Calculated properties

r2SCAN+U+rVV10 predicts that BiNiO3 [P-1] has a ΔE_f of -1.20 eV atom⁻¹.
r2SCAN meta-GGA predicts that YPtAl [Pnma] has a mean atomic volume of 19.6 A^3/atom.
r2SCAN+U predicts that PbLa16Ni7Ir8O48 [P-1] has a bulk modulus K of 169 GPa.
r2SCAN meta-GGA predicts that ScIn(AsO4)2(112) surface [C2/m] has a surface energy σ of 0.63 J/m^2.
r2SCAN meta-GGA predicts that SnGeTe3 [P-31m] has a ρ_calc of 5.71 g/cm^3, a formation energy with respect to competing phases of -21 meV/atom, a cohesive energy per atom of 2.95 eV atom⁻¹ and a density of states at the Fermi level of 0.47 per eV per atom.
r2SCAN+rVV10 gives ordered Cd0.75Zn0.25Te [R3m] a mean atomic volume of 33.2 A^3/atom.
r2SCANh predicts that NaCu7In8S16 [I-4] has a ΔE_f of -0.72 eV atom⁻¹.
r2SCAN+rVV10 predicts that a neutral In vacancy in HgIn4Te3 [P-43m] has a change in total cell magnetization due to one vacancy of 0.00 Bohr magnetons.
r2SCAN meta-GGA predicts that Hf3V2Ge3 [P63/mcm] has a maximum local magnetic moment of 1.36 Bohr magnetons, a magnetization of 0.00 T, an abs((N_↑ − N_↓)/(N_↑ + N_↓)) at E_F of 0.00 % and an energy of the lowest non-ferromagnetic order relative to the ferromagnetic state of -87 meV per magnetic atom.
vdW-DF-cx predicts that 4Hc-TaSe2 [P63mc] has a ΔE_f of -0.82 eV atom⁻¹.
r2SCAN+rVV10 predicts that B2 YIn [Pm-3m] has an elongation of the equilibrium crystal habit of 1, an equilibrium crystal shape (ECS) flatness of 1, a weighted surface energy of the Wulff shape of 1.142 J/m^2, a 5 nm particle formation energy of -0.385 eV atom⁻¹ and a degree of sphericity of the equilibrium crystal habit of 0.96.
r2SCAN+rVV10 predicts that HoCrO3 [Pnma] (remark: 4f moments left out) has a net spin moment of 0.00 μ_B/atom.